Computed values

| crystal | space group | method | zz component of the Ca electric-field-gradient tensor in its principal axis system [×10²¹ V/m²] | quadrupole asymmetry parameter for calcium | magnitude of CQ(Ca) [MHz] | max. NQR freq. (Ca) [MHz] | zz component of the Ge electric-field-gradient tensor in its principal axis system [×10²¹ V/m²] | quadrupole asymmetry parameter for germanium |
|---|---|---|---|---|---|---|---|---|
| CaPd7Ge2 | I4/mmm | r2SCAN | -0.39 | 0.00 | 0.386 | 0.083 | -0.53 | 0.00 |